Task: estimate the LDA result for Fe3 Ni1 O4 (Pmmm, no. 47) (under biaxial strain of -1% in the (001) plane) (remark: doubtful).
Answer: density of states within about 0.2 eV of the Fermi level 0.869 states/eV per atom and spin polarisation near the Fermi level -56.76 %